* H/Si(001)-(2×1) with unrebonded SB-type steps, reaction SiCl4(g) + H* → SiCl3* + HCl(g) (exchange with a surface group; the two bonds swap partners) at a surface Si atom at a step's edge, surface supercell of 4.73 nm²: rev-vdW-DF2//r²SCAN+rVV10 (remark: not checked against measurements) activation barrier (from the adsorbed state) 2.43 eV, transition-state energy (relative to the separated reactants) 2.11 eV, reverse barrier (from the adsorbed products) 1.53 eV, overall barrier (largest rise from any state to a later one, desorption included) 2.43 eV
* α-cristobalite SiO2(101) surface with 2.4 trimethylsiloxy groups/nm² and 2.4 OH/nm², etch step (*O)Si(CH3)3 + H2O(g) → (*O)Si(CH3)2(OH) + CH4(g) (H2O replacing CH3), cell area 1.63 nm²: HSE06-D3(BJ)//r²SCAN+rVV10 (remark: r2SCAN+rVV10 missed its lab check on barriers) activation barrier (from the adsorbed state) 2.41 eV, transition-state energy (relative to the separated reactants) 1.67 eV, reverse barrier (from the adsorbed products) 3.10 eV